Computed values

According to PBEsol, InSc6N7 (R-3m) (under 4 GPa pressure) has a lattice constant a of 3.169 Å, a lattice constant c of 54.01 Å, a density of 5.119 g/cm³, a mean distance to the nearest neighbour of 2.228 Å, a shortest distance from Sc to its first shell of neighbours of 2.206 Å and a longest distance from Sc to its first shell of neighbours of 2.235 Å.

According to PBEsol, WSnO5 (Pm) ((001) plane strained biaxially by -1%) has a lattice constant a of 3.757 Å, a lattice constant b of 3.740 Å, a lattice constant c of 6.727 Å, a density of 6.768 g/cm³, a mean distance to the nearest neighbour of 1.893 Å and a shortest distance from O to its first shell of neighbours of 1.798 Å.